First-principles data

Crystal; Case; Method; Remark; Overlayer-induced change in work function ΔW [eV]
adsorbate-free Co(0001) surface; ordered monolayer of the phosphonic acid C10H6F17O3P (R-PO(OH)2 → RPO3* + H2, R = 1H,1H,2H,2H-perfluorodecyl), grafting density 3.17 molecules/nm², 1 per simulation cell; rev-vdW-DF2; "this kind of calculation missed its lab check; such changes were mostly too negative"; -0.07
bare TiN(100); ordered monolayer of the phosphonic acid C18H39O3P (R-PO(OH)2 → RPO3H* + ½ H2, R = octadecyl), 3.74 molecules per nm², 1 per cell; BEEF-vdW on rev-vdW-DF2 geometries; "this kind of calculation missed its lab check; such changes were mostly too negative"; 0.50